First-principles data

| Compound | Space group | System | Theory | Remark | Result | experiment |
|---|---|---|---|---|---|---|
| Co2PtTe6(11-20) | P-31m, No. 162 | 13.4 Å thick film | DFT-r2SCAN | - | work function φ 5.18 eV | - |
| Ta4Nb5(100) | I4/mmm, No. 139 | 4.9 Å thick film | DFT-r2SCAN | - | average distance from each atom to its closest neighbor 2.730 angstrom; film thickness t from the outermost nuclear positions 2.861 angstrom; minimum atomic pair distance r_min 2.727 angstrom | - |
| Ca2AlGeP | P21/m, No. 11 | neutral aluminum vacancy defect, 30-atom simulation cell, with respect to the elemental phases | r2SCAN+D3(BJ)-ATM | - | E_form 2.07 eV | - |
| BaCaCdPAs | Cmc21, No. 36 | - | DFT-PBEsol | - | frequency of the lowest Γ-point optical mode (negative values denote imaginary frequencies) 59.88 cm-1 | - |
| HfPtNiZn | I-4m2, No. 119 | scandium incorporated on the hafnium sublattice, 1/8 substitution | optPBE-vdW | - | density of states within about 0.4 eV of the Fermi energy 0.459 states/eV per atom | - |
| Tl3TaS3Se | R3m | Cd substituting for Tl, 1 in 12 | DFT-HSE06 | doubtful: the result may have an error that comes from the set-up or the analysis | average distance from the dopant site to its 5 nearest neighbors 3.060 angstrom | - |
| trigonal barium disilicide | - | neutral gold at an interstitial site, 27 atoms/cell | DFT-r2SCAN | - | maximum atomic displacement in the host lattice 0.491 angstrom | - |
| LaIrAl6 | P4/mmm, No. 123 | yttrium incorporated on the lanthanum sublattice, 1/4 substitution | DFT-r2SCAN | - | a 4.262 angstrom; c lattice constant 8.463 angstrom; average distance from the dopant site to its 16 nearest neighbors 3.397 angstrom; relative change in mean atomic volume -0.877 % | - |
| ScGe3 | Cmcm | (001) surface, 5.7 Å film | r2SCAN+SOC | - | calculated bandgap energy 0.00 eV | - |
| CuAuO2(10-10) | P63/mmc, No. 194 | 10.3 Å thick film | optPBE-vdW | - | magnetic moment 0.00 μB per atom | - |
| Ti4InN2S | Amm2, No. 38 | - | BEEF-vdW | - | density of states within about 0.4 eV of the Fermi energy 0.518 states/eV per atom | - |
| CaScS2 | R-3m, No. 166 | cadmium incorporated on the calcium sublattice, 1/7 substitution | DFT-PBEsol | - | density of states within about 0.4 eV of the Fermi energy 0.424 states/eV per atom | - |
| stibnite Sb2S3 | Pnma | Se substituting for S (3-fold site), 1 in 24 | r2SCAN+D3(BJ) | - | a 11.49 angstrom; b-axis lattice constant 3.842 angstrom; c lattice constant 11.20 angstrom; average distance from the dopant site to its 3 nearest neighbors 2.738 angstrom; relative change in mean atomic volume 0.558 % | - |
| Co3Ni2Si5 | P4/mmm, No. 123 | - | DFT-PBEsol | without LO-TO splitting | ω_max(Γ) 400 cm-1 | - |
| Rb2PoBr6 | Fm-3m, No. 225 | - | TASK | - | calculated bandgap energy 3.61 eV | - |
| Ti2ZnAl3(10-10) | P63/mmc, No. 194 | 4.4 Å thick film | r2SCAN+rVV10 | - | density of states within about 0.2 eV of the Fermi energy 0.708 states/eV per atom | - |
| Ti3Mo13 | Amm2, No. 38 | neutral molybdenum vacancy defect (site 4 of 7), 32 atoms/cell | DFT-r2SCAN | - | average outward relaxation of the first-neighbor shell around the defect -0.051 angstrom; maximum atomic displacement in the host lattice 0.113 angstrom | - |
| CuTi2Bi3 | P-4m2, No. 115 | - | BLYP | - | density of states within about 0.4 eV of the Fermi energy 0.790 states/eV per atom | - |
| Pt5GaBi | P4/mmm, No. 123 | tin incorporated on the bismuth sublattice, 1/4 substitution | DFT-PBEsol | - | density of states within about 0.4 eV of the Fermi energy 0.399 states/eV per atom | - |
| Hf2IrSi2 | P4/mbm, No. 127 | - | rMS-RPBEl | - | average volume per atom 16.1 A^3/atom | - |
| L12-ordered CoPt3 | - | - | DFT-r2SCAN | - | density of states within about 0.4 eV of the Fermi energy 0.789 states/eV per atom; spin polarisation near the Fermi level -18.09 %; largest on-site spin moment 2.271 Bohr magnetons | ordered moment = 1.64 μB (L1_2 ordered, for Co, bulk, chemically ordered, polarized neutron scattering) |
| γ-copper(II) molybdate | P-1, No. 2 | silver incorporated on the copper sublattice (site 2 of 3), 1/6 substitution | DFT-r2SCAN | - | a 6.336 angstrom; b-axis lattice constant 8.073 angstrom; c lattice constant 9.854 angstrom; average distance from the dopant site to its 5 nearest neighbors 2.143 angstrom; relative change in mean atomic volume 2.908 % | - |
| Hf5S3Se5Te2 | P3m1, No. 156 | iodine incorporated on the selenium sublattice (site 2 of 5), 1/15 substitution | HSE06+D3(BJ) | - | density of states within about 0.4 eV of the Fermi energy 0.180 states/eV per atom | - |
| Y2ZrIr3(10-10) | P63/mmc, No. 194 | 4.9 Å thick film | DFT-HSE06 | doubtful: it includes the strain energy of another functional's geometry | γ_surf 1.90 J/m^2 | - |